Computed values

Within GGA-PBEsol, Mg2ZnO3 (P-3m1) is found to have a reciprocal of the direction-averaged inverse hole effective mass of 1.068 m₀.
Within r²SCAN, trigonal Cd₆SeSTe₄ (P3) (uniaxial strain ∥ [11̄00]: -1.2%) is found to have a reciprocal of the direction-averaged inverse hole effective mass of 0.256 m₀, an E_strained − E_unstrained of 0.698 meV per atom and an applied uniaxial stress (σ > 0 for tension) of -0.502 GPa.
Within LDA, ScY2InO6 (R3) (remark: doubtful) is found to have a reciprocal of the direction-averaged inverse hole effective mass of 2.754 m₀.
Within GGA-PBEsol, hexagonal ordered Ge₁.₅Si₁.₅N₄ (P6̄) (ε_biax = -1% in the (0001) plane) (remark: doubtful) is found to have a reciprocal of the direction-averaged inverse hole effective mass of 1.557 m₀ and an E_strained − E_unstrained of 3.483 meV per atom.
monoclinic ordered Sn₀.₂₅Ge₀.₇₅O₂ (C2/m) (uniaxial [001] strain of +1%, laterally clamped) was studied in GGA-PBEsol, where its reciprocal of the direction-averaged inverse hole effective mass equals 1.333 m₀.
Within GGA-PBE, tetragonal SrCaHf₂O₆ (P4/mmm) (remark: doubtful) is found to have a reciprocal of the direction-averaged inverse hole effective mass of 1.257 m₀.
monoclinic Na₅LiF₆ (C2/m) (uniaxial strain ∥ [100]: -1%) was studied in GGA-PBE (remark: doubtful), where its reciprocal of the direction-averaged inverse hole effective mass equals 2.567 m₀.
Within GGA-PBEsol, orthorhombic aluminum orthotantalate (Cmc2₁) (ε_biax = +0.75% in the (001) plane) (remark: doubtful) is found to have a reciprocal of the direction-averaged inverse hole effective mass of 1.215 m₀.